We ran r2SCAN meta-GGA on neutral V_Mn in MnFeGe (space group P-62m) (relative to the pure elements, supercell of 27 atoms) (remark: doubtful: it includes the strain energy of another functional's geometry) and found that its defect formation energy is 1.41 eV.
When neutral Bi_S in RhBiS2 (space group R-3m) (relative to the pure elements, supercell of 28 atoms) is calculated with N12 (remark: doubtful: it includes the strain energy of another functional's geometry), the defect formation energy is 1.97 eV.